Computed values

crystal & space group & system & method & remark & result & experimental value \\
\hline
Co & - & (111) film, about 8 Å thick, with Pd for the outermost Co & LDA & - & density of states within about 0.2 eV of the Fermi level 0.942 states/eV per atom; spin polarisation near the Fermi level -53.30 %; largest spin moment on one atom 1.740 μB & - \\
ZrWC$_{2}$(11-20) slab & P-6m2 & 6.1 Å thick layer & r²SCAN & - & work function 3.45 eV & - \\
TaC(11-20) slab & P6$_{3}$/mmc & 7.4 Å thick layer & GGA-PBEsol & - & work function 4.24 eV & TaC (Fm-3m): work function 3.93 eV (298 K) \\
SnPbSi$_{4}$C$_{5}$Ge & Cm & - & r²SCAN & - & volume 13.8 Å³/atom & - \\
MgZnO2 & C2/m & (010) surface, 7.5 Å film & GGA-PBEsol & - & mean distance to the nearest neighbour 2.034 Å; distance between the film's outermost nuclei 5.979 Å; shortest distance between two atoms 1.972 Å & - \\
VSn$_{3}$S$_{8}$ & P-3m1 & two-dimensional crystal, N = 2 layers & LDA & doubtful: the cells may differ in a second way, such as a distortion that only some of them made, so their differences needn't come from the stated change & density of states within about 0.2 eV of the Fermi level 0.291 states/eV per atom; spin polarisation near the Fermi level 66.14 %; largest spin moment on one atom 0.959 μB & - \\
Co$_{2}$Pd & P-3m1 & Zn incorporated on the Co sublattice ($\mathrm{Zn_{Co}}$), doped with 25% zinc & GGA-PBEsol & - & density of states within about 0.4 eV of the Fermi level 1.031 states/eV per atom; spin polarisation near the Fermi level -59.51 %; net spin moment of the cell 5.501 μB; largest spin moment on one atom 1.851 μB & - \\
Hf2Ta2NbC5 & Cm & Zr substituting for Ta (site 2 of 2), 1 in 6 & PET-OMAD-S (machine-learned potential) & - & substitution energy -0.64 eV & - \\
TiTaAlC & P-3m1 & neutral Ta-site vacancy ($\mathrm{V_{Ta}}$), 32-atom simulation cell, with respect to the elemental phases & GGA-PBE & doubtful: it includes the strain energy of another functional's geometry & formation energy 3.80 eV & - \\
trigonal Te & P3121 & (0001) surface, 8.0 Å film & LDA & - & work function 5.14 eV & Te (hexagonal, P3121): work function 4.95 eV \\
vacancy-ordered double perovskite Cs2PdI6 & - & - & HSE03 & - & calculated gap between filled and empty levels 0.193 eV & - \\
ordered InSe$_{0.5}$S$_{0.5}$ & Cm & two-dimensional crystal, N = 2 layers & PBE+D3 & - & calculated band gap 1.21 eV & - \\
InBi & P4/nmm & Sn substituting for Bi, under +0.5% of biaxial strain in the (001) plane, 6.25% Sn & LDA & - & density of states within about 0.4 eV of the Fermi level 0.413 states/eV per atom & - \\
MoCrB$_{2}$ & I4$_{1}$md & - & SevenNet-0 (machine-learned potential) & without LO-TO splitting & highest zone-center phonon 646 cm-1 & - \\
CePt$_{2}$Si$_{2}$(100) slab & P4/nmm & 8.4 Å thick layer & SevenNet-l3i5 (machine-learned potential) & - & surface energy 1.17 J/m2 & - \\
YGaAl$_{4}$N$_{6}$ & Cm & neutral Ga-on-Al antisite defect ($\mathrm{Ga_{Al}}$) (site 4 of 4), periodic cell with 36 atoms & GGA-PBEsol & - & mean outward shift of the defect site's first shell of neighbours 0.045 Å; largest shift of a host atom 0.061 Å & - \\
CdHg$_{2}$Te$_{3}$(11-20) slab & P3m1 & 9.2 Å thick layer & r²SCAN & - & ionization potential 5.27 eV & - \\
layered perovskite KLaTiO$_{4}$(100) slab & - & 3.8 Å thick layer & HSE & - & ionization potential 6.21 eV & - \\
Ga$_{3}$Se$_{2}$S & Cm & two-dimensional crystal, N = 2 layers & vdW-DF-C09 & doubtful & ionization potential 5.67 eV & - \\
antiperovskite Li$_{3}$OBr & - & neutral Li self-interstitial ($\mathrm{Li_{i}}$), periodic cell with 40 atoms & LDA & doubtful & net spin moment of the cell 0.000 μB; largest spin moment on one atom 0.000 μB & - \\
LiNiP(100) slab & P4/nmm & 3.7 Å thick layer & GGA-PBE & - & mean distance to the nearest neighbour 2.246 Å; distance between the film's outermost nuclei 1.934 Å; shortest distance between two atoms 2.137 Å & - \\
Ni$_{2}$PAsS$_{2}$(001) slab & P2$_{1}$ & 5.6 Å thick layer & PET-OMat-S (machine-learned potential) & - & surface energy 0.42 J/m2 & - \\
ordered Sn$_{0.75}$Ge$_{0.25}$O$_{2}$ & Cmmm & neutral O-site vacancy ($\mathrm{V_{O}}$) (site 2 of 3), periodic cell with 24 atoms & GGA-PBEsol & - & calculated widest gap near the Fermi level 1.280 eV; calculated gap between filled and empty levels 1.280 eV & - \\
CoNiO4 & P2/m & sheet, 2 layers & PBE+D3(BJ) & - & magnetic moment 0.17 μB/atom & - \\
defect chalcopyrite CdIn$_{2}$Te$_{4}$ & - & - & r²SCAN & - & lattice constant a 6.363 Å; lattice constant c 12.58 Å & a = 6.19 Å \\
C40 VSi$_{2}$(0001) slab & P6$_{4}$22 & 8.5 Å thick layer & GGA-PBEsol & - & work function 4.07 eV & VSi2 (P6222): work function 3.2 eV (298 K) \\
AuInTe$_{2}$ & R3m & Br incorporated on the Te sublattice ($\mathrm{Br_{Te}}$) (next to 3 Au and 1 In), site fraction 1/14 & r²SCAN & - & density of states within about 0.4 eV of the Fermi level 0.178 states/eV per atom & - \\
ordered PtS$_{0.25}$Se$_{1.75}$ & Pm & - & r2SCAN+rVV10 & - & lattice constant a 5.285 Å; lattice constant b 7.418 Å; lattice constant c 6.425 Å; β of the conventional cell 90.04 ° & - \\
α-quartz GeO$_{2}$ & P3$_{1}$21 & - & PBE0@PBE & - & calculated widest gap near the Fermi level 6.055 eV; calculated gap between filled and empty levels 6.055 eV & band gap 6.6 eV (hexagonal, quartz type) \\
La$_{2}$YScO$_{6}$(010) slab & Cm & 7.5 Å thick layer & LDA & - & surface energy 1.05 J/m2 & - \\
NbSbI & P-6m2 & Te incorporated on the I sublattice ($\mathrm{Te_{I}}$), doped with 12.5% tellurium & LDA & - & density of states within about 0.4 eV of the Fermi level 0.604 states/eV per atom & - \\
ordered Ga$_{0.5}$Al$_{0.5}$As & P3m1 & - & r²SCAN & - & calculated widest gap near the Fermi level 1.317 eV; calculated gap between filled and empty levels 1.317 eV & - \\